{"compound": "ZrO2/SiO2/(001) Si heterostructure", "system": "O atom (bonded to 2 Si at 1.61 to 1.70 Å with an angle of 160°; 1.7 Å from the defect's centre; at the Si/SiO2 interface at the channel's lower face) at a Si dangling bond (backed by two Si and one O) (charge -1; 0.1 Å into the Si from the Si/SiO2 interface at the channel's lower face) in a stack", "method": "r2SCAN ΔSCF on HSE06 geometries", "remark": "atoms' shifts narrowly missed their lab check; one small model of the interface", "ΔBE (O 1s, same atom, with defect minus without) [eV]": -1.03}
{"compound": "4H-SiC", "space_group": "P63mc", "system": "Cl on C's site next to Ti on Si's site, 4H polytype, charge -1, Cs symmetry, atom: the defect's Cl, with 3 Si and 1 Ti as neighbours", "method": "DFT-r2SCAN", "remark": "the ground state's spin is unsure", "highest single-atom vibrational wavenumber with all other atoms frozen [cm^-1]": 295, "Einstein wavenumber along the intermediate principal axis (all other atoms fixed) [cm^-1]": 284, "single-atom vibrational frequency in the softest direction with all other atoms frozen [cm^-1]": 251}
{"compound": "W on Ga's site near the interface of amorphous HfO2 on amorphous InGa3Zn2O8", "system": "0.9 Å into the amorphous InGa3Zn2O8 from interface 2, at a site bonded to 4 O, Fermi level at the VBM of amorphous InGa3Zn2O8, against bcc W and α-Ga", "method": "DFT-HSE06", "remark": "one site in one model; a charge may be bound only by the small cell; a hybrid's energy for a metal is a doubtful reference; not checked against measurements", "formation energy for a defect charge of -1 [eV]": 6.83}
{"compound": "surface reaction AlHI_ads → AlH_ads + I_ads on IrAl(110), Al/Ir termination", "method": "rev-vdW-DF2", "remark": "this method missed its lab check; a bond is so stretched that an adsorbate may be little more than its pieces", "energy barrier for the surface reaction from the adsorbed initial state [eV]": 0.69}
{"compound": "Si(100)-(2×1), with one F on each dimer atom", "system": "one impact of a neutral 25 eV Cl atom, incident along the normal, aimed at a point 0.1 Å from the highest Si atom, on a line that passes 0.59 Å from F 1.5 Å above the top and 0.10 Å from Si at the top, slab at 0 K, at the moment of the greatest force on the projectile", "method": "r2SCAN molecular dynamics", "remark": "one trajectory, not a mean", "force on the bombarding species [eV/Å]": 24.9, "projectile distance to the closest fluorine atom [Å]": 1.35, "instantaneous penetration depth of the projectile from the topmost host atom (negative above it) [Å]": -2.44, "kinetic energy of the projectile [eV]": 13.40}
{"compound": "the reaction ScI3* + SiH3* → ScI2* + SiH3I* on Sc/Si-terminated ScSi(010) (axes c < a < b)", "method": "r2SCAN+rVV10//rev-vdW-DF2", "remark": "the same calculation in rev-vdW-DF2 missed its lab check; the barrier may be too low, as DFT didn't follow the whole path; the path's real top is probably higher; only an estimate, as no saddle converged; the top lies below the separated reactants or products", "barrier height from the separately adsorbed reactants [eV]": 1.16}
{"compound": "gas-phase reaction TiCl3(O2CH) → TiCl3 + O2CH", "method": "a collision-limit estimate on CCSD(T)//PBE0-D3(BJ)", "remark": "not checked against measurements; a large T1 diagnostic; the program warned about an electronic state", "common logarithm of an upper bound on the high-pressure-limit rate constant in s⁻¹ at 200 °C": -25.2, "common logarithm of an upper bound on the high-pressure-limit rate constant in s⁻¹ at 300 °C": -17.5, "common logarithm of an upper bound on the high-pressure-limit rate constant in s⁻¹ at 400 °C": -12.1}
{"compound": "hydrogen interstitial defect in a-In-Ge-O, In/Ge = 5/1", "system": "independent structural model 1 with 155 atoms", "method": "r2SCAN + transition-state theory", "remark": "a learned potential made the glass; not checked against measurements", "D_H/D_D at 100 °C": 1.7, "D_H/D_D at 200 °C": 1.4, "D_H/D_D at 300 °C": 1.3, "D_H/D_D at 400 °C": 1.2}
{"compound": "hexagonal La2O3", "space_group": "P-3m1", "system": "Ge on La's site next to Si on La's site, charge -1, spin 1/2, about C1 symmetry", "method": "PBEsol on HSE06 geometries", "remark": "this charge is never the stable one", "N↑ − N↓ summed over all Ge atoms [electrons]": 0.46, "N↑ − N↓ summed over all La atoms [electrons]": 0.22, "N↑ − N↓ summed over all O atoms [electrons]": 0.32, "N↑ − N↓ summed over all Si atoms [electrons]": 0.00}
{"compound": "α-quartz SiO2", "space_group": "P3221", "system": "S on O's site next to interstitial Li, net spin 0 μB at charge +1 and 1 μB at charge 0", "method": "DD-r2SCAN", "remark": "one charge is never the lowest (negative U); the pair isn't bound at some charges; one vibration describes it poorly; from an extrapolated curve; such values missed their lab check", "HR factor, q = 0, starting at the q = +1 geometry": 96}
{"compound": "the gas-phase abstraction Cu(acac)2 + Cl → Cu(CH3C(O)CHC(CH2)O)(acac) + HCl", "system": "acac: acetylacetonate", "method": "ωB97M-V//ωB97X-D3(BJ)", "remark": "this method missed its lab check on activation energies", "enthalpy barrier at 298 K with respect to the free reactants on the triplet potential energy surface [kJ/mol]": -10.0}
{"compound": "VN", "space_group": "P-6m2", "system": "dissolved Mo, rich limits set by the pure elements or spontaneous vacancies, ignoring other compounds", "method": "RPBE on r2SCAN geometries", "remark": "the same calculation in r2SCAN missed its lab check", "activation energy for V-vacancy-mediated diffusion at equilibrium under V-rich conditions, referenced to the most stable site [eV]": 6.42, "activation energy for V-vacancy-mediated diffusion at equilibrium under N-rich conditions, referenced to the most stable site [eV]": 4.48}
{"compound": "amorphous InZnO_x (In/Zn = 1/2)", "system": "O atom (of a hydroxyl; neighbours Zn at 1.99 Å (which has 4 O), In at 2.23 Å (6 O), In at 2.35 Å (5 O); H at 0.980 Å; 0.98 Å from the defect) at interstitial H (charge -1; as a hydroxyl; nearest metals Zn at 2.2 Å, Zn at 2.2 Å, Zn at 2.6 Å, In at 2.7 Å and In at 2.9 Å)", "method": "DFT-r2SCAN", "remark": "not checked against measurements; a learned potential made the glass; it may ionize in a larger cell; metals trap two of the electrons, and in HSE06 such forms are almost never as stable as charge +1; without the cell's charged background, about 0.2 eV higher per unit of positive charge; with the core hole its sign may differ", "initial-state O 1s core-level binding energy shift relative to the O average in the defect-free film [eV]": 0.90, "initial-state O 1s core-level binding energy shift relative to the same atom in the defect-free structure [eV]": 1.07}
{"compound": "amorphous phase of In-Ga-Zn-O with 5:1:6 cation stoichiometry", "system": "Zn atom (bonded to 5 O; 3.99 Å from the defect) at an O vacancy holding one H (charge -1; as H on metal; the missing O was bonded to 4 Zn; nearest metals Zn at 1.8 Å, Zn at 1.9 Å, Zn at 2.1 Å, Zn at 2.1 Å and Ga at 3.5 Å)", "method": "DFT-r2SCAN", "remark": "not checked against measurements; a learned potential made the glass; it may ionize in a larger cell; metals trap two of the electrons, and in HSE06 such forms are almost never as stable as charge +1; without the cell's charged background, about 0.2 eV higher per unit of positive charge; with the core hole its sign may differ", "initial-state Zn 1s core-level binding energy shift relative to the Zn average in the defect-free film [eV]": -0.46, "initial-state Zn 1s core-level binding energy shift relative to the same atom in the defect-free structure [eV]": -0.19}
{"compound": "β-gallium oxide", "space_group": "C2/m, No. 12", "system": "Re incorporated on the Ga sublattice, charge +1, spin 3/2, on the Ga site with 6 O at a mean 2.00 Å, about Cs symmetry, nucleus: Ga with 4 O at 1.82 to 1.89 Å, 3.37 Å from the atom with the most spin", "method": "DD-PBE0 on HSE06 geometries", "remark": "the isotropic part lacks core polarization", "⁶⁹Ga isotropic hyperfine coupling [MHz]": 16.1, "⁶⁹Ga anisotropic hyperfine parameter b (A∥ = a + 2b) [MHz]": 1.09}
{"compound": "polar Pca2₁ Hf0.5Zr0.5O2 with cation-site fractions of 6.25% Mg and 6.25% W", "system": "zero stress, single Hf14Zr14Mg2W2O64 SQS, homogeneous polarization switching via the tetragonal phase", "method": "DFT-PBEsol", "remark": "not checked against measurements; the tetragonal structure is distorted", "energy barrier for polarization reversal [meV per formula unit]": 43.4, "energy of the switched state relative to the initial state, with the dopant sites unchanged [meV per formula unit]": -3.0, "P_s = ΔP/2 along the c axis [μC cm⁻²]": 53.5}